Computed values

W on C's site in 4H-SiC (P63mc) (4H polytype, hexagonal (h) C site, charge +2, W relaxed off the site, like an interstitial beside a vacancy) was studied in r²SCAN, where its on-site spring constant k_min of tungsten in the most compliant direction equals 23.4 eV/Å², its W self-force constant in the principal direction of intermediate stiffness equals 38.7 eV/Å² and its on-site IFC of W (stiffest axis) equals 40.6 eV/Å².

Within HSE, interstitial W (W_i) in c-BN (charge state q = 0) (remark: from a small supercell, whose images affect the defect strongly) is found to have an on-site spring constant k_min of tungsten in the most compliant direction of 72.5 eV/Å², a W self-force constant in the principal direction of intermediate stiffness of 76.5 eV/Å² and an on-site IFC of W (stiffest axis) of 85.9 eV/Å².